DFT results

Within rev-vdW-DF2, atomic I adsorbed on Ru(0001) precovered with 7.9 Cl per nm² (1.02 nm² cell) (remark: this method missed its lab check on clean surfaces) is found to have an adsorption energy (negative if bound) of -1.92 eV and a change in adsorption energy from the clean surface (positive if weaker) of 1.78 eV.
Within LAK + Boltzmann transport with a constant mean free path, Hf3Sb (I-4) (r2SCAN structure) (remark: not checked against measurements) is found to have a transverse orbital magnetoresistance Δρ/ρ (averaged over three axes, with field times mean free path at 100 T nm) of 2.5 %, a transverse orbital magnetoresistance Δρ/ρ (averaged over three axes, with field times mean free path at 1000 T nm) of 64 %, a longitudinal orbital magnetoresistance Δρ/ρ (averaged over three axes, with field times mean free path at 100 T nm) of 1.1 % and a longitudinal orbital magnetoresistance Δρ/ρ (averaged over three axes, with field times mean free path at 1000 T nm) of 23 %.